crystal & symmetry & case & functional & remark & result \\
\hline
indium gallium zinc oxide & P2/m, monoclinic & complex formed by an O self-interstitial and an Al-for-Ga substitution, Ga and Zn ordered in rows, charge -2, C1 symmetry, local vibrational mode: the highest of 3 found about its light atoms & HSE06 at r2SCAN's lattice & its lab check passed, but had no case like this; the structure may be metastable in r2SCAN & vibrational frequency in the harmonic approximation 826 1/cm \\
4H-SiC(000-1), with one H on each top C atom, after adsorbing 2.0 O per nm² & - & removal of one surface atom as CO2(g), 0.98 nm² cell & rev-vdW-DF2//r2SCAN+rVV10 & not checked against measurements; a rebuilt layer, which a real surface needn't reach; an upper bound; on the hexagonally stacked one of this polytype's two terraces & removal energy at the easiest site found, with any ligands taken from the surface 5.82 eV \\
Al3Ru2 & I4/mmm, tetragonal & structure type Os2Al3, tensile axis ∥ [110], other σij = 0 & r²SCAN & past the first instability in r2SCAN & strain perpendicular to both the pulling direction and [001] at 25% axial extension -3.4 %; strain perpendicular to both the pulling direction and [001] at 27.5% axial extension -3.6 %; strain perpendicular to both the pulling direction and [001] at 30% axial extension -3.8 % \\
m-zirconium(IV) oxide & - & complex formed by a Si-for-Zr substitution and a C-for-O substitution, charge -1, spin 1/2, on the O site with 4 Zr at a mean 2.21 Å, about C1 symmetry, nucleus: C with 1 Si at 1.86 Å and 3 Zr at 2.35 to 2.57 Å, part of the defect and with the most spin & HSE & this charge is never the stable one & ¹³C Fermi contact term a 47.8 MHz; dipolar ¹³C hyperfine coupling constant T (A∥ = a_iso + 2T) 59.4 MHz; Voronoi spin population of the atom 0.720 electrons; s-orbital spin population in the atom's PAW sphere 0.019 electrons; p-orbital spin population in the atom's PAW sphere 0.340 electrons \\
interstitial H near the interfaces of Hf0.5Zr0.5O2 over SiO2 on Si(001) & - & SiO2/Si(001) interface 1 (upper Si face), 1.3 Å into the a-SiO2, bound to 1 Si in the +1 charge state and 1 Si in the -1 state & HSE & one site in one model; its rebonding leaves an atom further out short of a bond & total spin magnetization in charge state +1 0.00 Bohr magnetons; minimum bond length at the H atom (H–Si bond), charge state +1 1.474 Å; IAO charge of the H atom, charge state +1 -0.14 e \\
Ir(111) with a quarter monolayer of O adsorbed at fcc hollows in a (2×2) pattern & - & O atom (bonded to C, and to Ir of the surface) of intact adsorbed Co(CO)3(NO), surface concentration Γ = 0.98 nm⁻² & PBEsol ΔSCF on r2SCAN+rVV10 geometries & its lab check passed, but had no case like this; partly dissociated, with a bond stretched by over 18%; at best metastable, as a reacted form is lower & EB(O 1s) (EF = 0, calibrated to one experimental line) 530.83 eV \\
HF attack on a Ge(SiH3)(OH)2-SiH3 cluster representing SiGe with Ge–Si bond rupture in aqueous medium & - & with 6 extra explicit water molecules and 1 M etchant, via an associative route & PBE0-D3(BJ)/SMD//B3LYP-D4 & this method missed its lab check & ΔG(separated reactants → product complex) at 25 °C 3.2 kJ mol⁻¹ \\
gas-phase conversion of SiHCl(CH3)2 to SiH2ClCH3 via protonolysis by H2 with release of CH4 & - & - & PW6B95-D3(BJ)//ωB97X-D3(BJ) & - & enthalpy of reaction at 298 K -7.7 kJ mol⁻¹ \\
gallium zinc oxide (amorphous, 1 Ga per 2 Zn) & - & O atom (bonded to 1 Ga and 3 Zn at 1.88 to 2.09 Å), no defects, quench #6 & HSE06 on r2SCAN geometries & such values missed their lab check; a learned potential made the glass & ¹⁷O quadrupole coupling C_Q (eQV_zz/h) 1.66 MHz \\
hydroxylated monoclinic HfO2(-111), with 2.3 terminal OH and 2.3 bridging OH per nm² & - & band of the Zr-O stretch of OH bonded to Hf and Zr (mixed with the bend of OH bonded to Hf and Zr; one mode per cell) at the reacting site after the step O-H* + ZrCl4 → O-ZrCl3* + HCl, 1.3 nm² cell & r2SCAN+rVV10 & not checked against measurements; the product may have lower forms; less sure, as it couples to atoms that were held & IIR per cell (E ⊥ surface) 0.1 km/mol \\
AlTi2N & P63/mmc, hexagonal & vacancy-mediated Pt diffusion, substitutional on the Al site, paired with V_Al & PBEsol on r2SCAN geometries & the same calculation in r2SCAN missed its lab check & activation energy for diffusion with a frozen-in vacancy concentration 0.82 eV \\
calcium difluoride & Fm-3m, cubic & complex formed by interstitial H and interstitial H, charge 0, D3d symmetry, local vibrational mode: the 2nd highest of 3, mainly a rattling of the whole H2 molecule, 2-fold degenerate & r²SCAN & - & harmonic isotopic wavenumber shift for H → D substitution at both H sites of the defect -197.1 1/cm; ratio of harmonic wavenumbers before and after replacing both H atoms in the defect with deuterium 1.376 \\
Zn-substituted polar orthorhombic ZrO2 with Zn on 3.12% of cation sites and 1.56% of the O sites vacant to compensate it & - & lattice-matched to the polar phase's (111) plane under -2% biaxial strain, own minimum-energy orientation, cation disorder from a single Zr31ZnO63 SQS & r²SCAN & not checked against measurements & smallest of the three pseudocubic lattice parameters 5.039 Å; middle pseudocubic lattice parameter 5.077 Å; longest pseudocubic lattice parameter 5.238 Å \\
a Ge dangling bond (backed by two Si and one Ge) near the interface of SiO2 on relaxed Si0.25Ge0.75(001) & - & 1.4 Å into the Si0.25Ge0.75 from interface 1, total charge 0, reaction: Ge• + NH3 → Ge-NH2 + H & r2SCAN+rVV10 & one path at one site in one model; the released atom ends up bonded, not free; an end point may not be fully relaxed; the path dips below its start; the products have a lower arrangement; not checked against measurements & energy of reaction (final minus initial state) 0.84 eV \\
hydroxylated α-cristobalite SiO2(101) surface with a single-silanol density of 4.9 OH/nm² & - & etch step H(g) → H (on its neighbour O), with none of the surface's bonds parted, though O-Si is stretched to 2.3 Å (the first reaction of H• near the Si-O back bond of (*O)2(*S)SiF; S in place of one of the site's O neighbours), 1.63 nm² slab cell & r2SCAN+rVV10 & - & new O–H bond length in the product 0.97 Å \\
an In vacancy near the interface of Al2O3 on cation-terminated In0.5Ga0.5As(001) & - & 9.3 Å into the In0.5Ga0.5As from interface 2, the lower cation-terminated (001) face of In0.5Ga0.5As against Al2O3, at a site bonded to 4 As & HSE & one site in one model; one charge is only metastable; this method missed its lab check & ε(-2/-3) − E_VBM, In0.5Ga0.5As 0.64 eV; E_CBM(In0.5Ga0.5As) − ε(-2/-3) -0.12 eV; defect level (-2/-3) above EV of a-Al2O3 2.51 eV; Ec − E(-2/-3), amorphous Al2O3 2.93 eV \\
α-aluminum(III) oxide & R-3c, rhombohedral & Cr-for-Al substitution, charge +1, spin 1, about C1 symmetry, nucleus: Al with 6 O at 1.85 to 1.96 Å, 3.27 Å from the atom with the most spin & HSE & - & aluminum-27 nuclear quadrupole coupling eQV_zz/h -1.82 MHz; quadrupolar asymmetry parameter ηQ 0.77; Voronoi spin population of the atom 0.003 electrons; s-orbital spin population in the atom's PAW sphere 0.001 electrons; p-orbital spin population in the atom's PAW sphere 0.002 electrons; atomic d spin population ρd (PAW sphere) 0.001 electrons \\
ferroelectric o-phase (Pca21) Hf0.5Zr0.5O2 (001) layer between two grounded Ti-terminated TiN (111) contacts & - & 8 cation planes thick, ordered alloy, rock-salt TiN strained to fit the film, abrupt single-domain model, polarization counted from cubic fluorite, with Y in place of all the outermost cations and 1/2 O removed for each outermost cation at its top interface, at the bottom electrode & spin-polarized r2SCAN+rVV10 on geometries relaxed without spin & the same calculation in r2SCAN+rVV10 missed its lab check; includes any change in the interface's bonding & ΔΦB for electrons (P away from electrode − P toward electrode) 0.41 eV \\
solid Cr(C15H39N4Si3) (C15H39N4Si3 has SMILES C[Si](C)(C)[N-]CCN(CC[N-][Si](C)(C)C)CC[N-][Si](C)(C)C) & - & 4 formula units per primitive cell of the P21/c molecular crystal & PBE0-D4//rev-vdW-DF2 & the same calculation in rev-vdW-DF2 missed its lab check on differences between like compounds & electronic energy change on sublimation (no vibrational terms) 100.9 kJ mol⁻¹; ΔH_sub(298 K) estimated as ΔE_static − 2RT 95.9 kJ mol⁻¹; DFT-D4 dispersion term in the electronic sublimation energy 130.7 kJ mol⁻¹ \\
reaction Si2H6* + Cl* → SiH3SiH2* + HCl* on Si-terminated CoSi2(111) precovered with 9.0 Cl per nm² & - & slab cell with a surface area of 1.12 nm² & harmonic transition-state theory on RPBE//rev-vdW-DF2 & the surface itself rearranges; the layer rearranges into a higher form than its reference, and a lower one may exist; an adsorbed state may be short-lived; the barrier may be too high, as the path starts above the reactants' lowest state; may include a further rebuilding of the surface & log10(k_rev/s⁻¹) at 300 °C, per site at unit coverages -4.3 \\
h-boron nitride & - & complex formed by a Mg-for-B substitution and antisite B on the N sublattice, at the measured lattice, charge 0, spin 1/2, about C1 symmetry, nucleus: B with 2 N at 1.42 to 1.47 Å and 1 B at 1.61 Å, 1.61 Å from the atom with the most spin, mean of 2 alike & HSE & - & nuclear quadrupole coupling constant of ¹¹B 3.98 MHz; quadrupolar asymmetry parameter ηQ 0.31; Voronoi spin population of the atom 0.061 electrons; s-orbital spin population in the atom's PAW sphere -0.004 electrons; p-orbital spin population in the atom's PAW sphere 0.011 electrons \\
amorphous In2O3 & - & In atom (bonded to 5 O; 3.96 Å from the defect) at an O vacancy holding one H (charge -1; as H on metal; the missing O was bonded to 4 In; nearest metals In at 1.9 Å, In at 2.2 Å, In at 2.4 Å, In at 2.4 Å and In at 3.4 Å) & HSE06 on r2SCAN geometries & such values missed their lab check, which had only other elements; a learned potential made the glass; it may ionize in a larger cell; metals trap two of the electrons, and in HSE06 such forms are almost never as stable as charge +1; includes a lasting rearrangement of the glass & ¹¹⁵In nuclear quadrupole coupling constant (C_Q) -267 MHz \\
Al2O3 on InGaZn4O7 (both amorphous) & - & Zn atom (bonded to 3 O at 1.97 to 2.08 Å and 1 Zn at 2.51 Å; 1.7 Å from the defect's centre; 2.2 Å into the amorphous InGaZn4O7 from the interface) at an O vacancy (charge 0; 1.4 Å into the amorphous InGaZn4O7 from the interface) in a stack & HSE & one small model of the interface & q_Zn (IAO, ground state) 1.13 e \\
gallium zinc oxide (amorphous, 5 Ga per 1 Zn) & - & O atom (of a hydroxyl; neighbours Ga at 1.84 Å (which has 4 O), Ga at 1.95 Å (5 O); H at 0.977 Å; 0.98 Å from the defect) at interstitial H (charge +1; as a hydroxyl; nearest metals Ga at 2.4 Å, Ga at 2.4 Å, Ga at 2.8 Å, Zn at 2.9 Å and Ga at 3.0 Å) & r2SCAN ΔSCF & a learned potential made the glass; without the cell's charged background, about 0.2 eV higher per unit of positive charge & O 1s XPS binding energy shift vs. the mean over O atoms in the defect-free film 1.91 eV \\
additional Ni atom in BPSG containing three B and two P atoms for every 14 Si atoms & - & +1 charge state, Fermi level at the middle of the gap, averaged over supercells using the most stable site in each & DD-PBE0 on r2SCAN geometries & not checked against measurements; the glass is a bond-switching model & solution energy relative to an isolated Ni atom -3.05 eV \\
indium zinc oxide (amorphous, 1 In per 2 Zn) & - & O atom (bonded to 1 In and 3 Zn at 1.94 to 2.24 Å), no defects, quench #6 & r²SCAN & such values missed their lab check; a learned potential made the glass & ¹⁷O quadrupole coupling C_Q (eQV_zz/h) 3.82 MHz; ηQ 0.50 \\
indium gallium oxide (amorphous, 3 In per 1 Ga) & - & Ga atom (bonded to 5 O; to 6 O without the defect; 2.11 Å from the defect) at an O vacancy holding one H (charge +1; as H on metal; the missing O was bonded to 3 In and 1 Ga; nearest metals In at 2.0 Å, In at 2.1 Å, Ga at 2.1 Å, In at 2.7 Å and Ga at 3.7 Å) & r²SCAN & not checked against measurements; a learned potential made the glass; without the cell's charged background, about 0.2 eV higher per unit of positive charge; with the core hole its sign may differ & ΔEB(Ga 1s, initial state) with respect to the pristine-film Ga average 0.26 eV; Ga 1s BE shift (initial state only, same atom, defective minus pristine) 0.34 eV \\
Si0.5Ge0.5(001)-(2×1) at the Si in-plane lattice parameter (ε = −2.0%), otherwise clean & - & reaction BH2* → BH* + H* (decomposition of an adsorbed fragment; the group's H moves to a surface Si atom that is three or more bonds from its site, and its B atom bonds to a surface Si atom that is two bonds from its site) at the two atoms of one dimer (Si-BH2 and Si-H), in-plane supercell area 2.36 nm² & RPBE//r2SCAN+rVV10 & not checked against measurements; a state with two lone dangling bonds may have a lower, spin-polarized form; one random arrangement of the alloy; the surface rearranged as it relaxed & energy change of the reaction -0.07 eV \\
otherwise hydrogen-terminated diamond(110) & - & reaction C2H2(g) → C2H2* (addition to dangling bonds; one C atom bonds to each site) at two top atoms that face each other across a trough (bare C and bare C), in-plane supercell area 1.07 nm² & r2SCAN+rVV10 & not checked against measurements & E_ads before reaction (negative = bound) -0.26 eV; product energy referenced to the separated reactants -4.61 eV \\
(0001) face of beta-Si3N4 carrying 6.0 NH2 sites and 6.0 NH sites per nm² & - & band of the Si-N stretch of NH2 bonded to Si (mixed with the motion of the slab's own bonds; 2 modes per cell) at the reacting site after the step N-H* + RuCp2 → N-Ru(C5H5)* + CpH, 1.5 nm² per periodic cell & rev-vdW-DF2 & the product may have lower forms & average length of the bonds undergoing the stretching vibration 1.726 Å \\
reactant complex (RC) for the ligand-exchange reaction TiH3Cl + SiH4 → TiH4 + SiH3Cl in the gas phase & - & in the singlet electronic state & ωB97M-V//ωB97X-D3(BJ) & not checked against measurements & H(298 K) − ΣH(free reactants, 298 K) -22.8 kJ mol⁻¹ \\
outward migration of carbon at the Ni/Si-terminated (111) surface of NiSi & - & lattice parameters b < a < c, 1.3 C atoms per nm², most stable site 2.15–4.3 Å deep → most stable site 0–2.15 Å deep & r2SCAN+rVV10 on rescaled rev-vdW-DF2 geometries & not checked against measurements; not the effective barrier, as the route passes a lower minimum that would trap the atom & energy of the saddle point relative to the starting site, without zero-point energy 0.85 eV \\